Calculated properties

| Crystal | Space group | Functional | c44 [GPa] | Polycrystalline Poisson's ratio ν (Hill average) | Polycrystalline P-wave velocity [km s⁻¹] | Transverse elastic wave velocity in the polycrystal [km s⁻¹] | Debye temperature from elastic constants [K] |
|---|---|---|---|---|---|---|---|
| In2Nb | No. 123 | PET-MAD-S 1.6 (machine-learned potential) | 46.67 | 0.325 | 4.221 | 2.149 | 256.6 |